Formula & Case & Functional & Remark & Result \\
\hline
added nitrogen atom in amorphous W$_{64}$B$_{20}$N$_{16}$ & saddle point that sets the percolation threshold energy in one cell, nearby W at 1.98, 2.00 and 2.12 Å, not ZPE-corrected & RPBE on rescaled r2SCAN geometries & not checked against measurements; a cell of the glass isn't fully settled; the settled glass's own saddles weren't calculated, which makes the barrier unsure; exchange with the host's own atoms wasn't searched, and may be easier; for H in metallic glasses such barriers are mostly above the measured ones; a learned potential made the glass & E$_a$,perm (per atom, vs. N$_2$ gas) 1.49 eV \\
added chlorine atom in amorphous Ir$_{45}$Ta$_{55}$ & in one cell, at the highest saddle of the easiest endless path, with nearby atoms Ta 2.33, Ta 2.36, Ta 2.38, Ta 2.46, Ir 2.51 Å away, without zero-point energy & PBEsol on rescaled r2SCAN geometries & not checked against measurements; an unconverged hop may be higher; for H in metallic glasses such barriers are mostly above the measured ones; a learned potential made the glass & E$_a$,perm (per atom, vs. Cl$_2$ gas) 3.58 eV \\
added bromine atom in amorphous TiSi & in one cell, at the highest saddle of the easiest endless path, with nearby atoms Ti 2.43, Si 2.53, Ti 2.64, Si 2.68, Ti 2.79, Ti 2.80, Ti 2.82 Å away, without zero-point energy & DFT-r2SCAN & not checked against measurements; for H in metallic glasses such barriers are mostly above the measured ones; a learned potential made the glass & E$_a$,perm (per atom, vs. Br$_2$ gas) 3.58 eV \\
added fluorine atom in amorphous Ir$_{45}$Ta$_{55}$ & one cell, highest saddle on the easiest endless route, nearby Ta at 2.03, 2.12, 2.15, 2.40 Å, excluding ZPE & DFT-r2SCAN & not checked against measurements; for H in metallic glasses such barriers are mostly above the measured ones; a learned potential made the glass & E$_a$,perm (per atom, vs. F$_2$ gas) -0.46 eV \\